{"formula": "TaSiC2", "sg": "P63mc", "case": "(10-10) surface, 11.1 Å film", "xc": "GGA-PBE", "average nearest-neighbor distance [Å]": 1.931, "film thickness (nucleus to nucleus) [Å]": 10.49, "minimum nearest-neighbour distance [Å]": 1.810}
{"formula": "CuAu-ordered InGaSb2", "sg": "P-4m2", "xc": "GGA-PBEsol", "cell volume per atom [Å3/atom]": 31.4}
{"formula": "delta2-molybdenum mononitride", "case": "(101̄0)-oriented surface, 5.0 Å thick film", "xc": "GGA-PBEsol", "average nearest-neighbor distance [Å]": 2.065, "film thickness (nucleus to nucleus) [Å]": 3.631, "minimum nearest-neighbour distance [Å]": 2.065}
{"formula": "chromium(III) tantalate (CrTaO₄)", "sg": "I4₁md", "case": "(110)-oriented surface, 7.0 Å thick film", "xc": "r²SCAN", "E_vac − E_CBM [eV]": 5.08}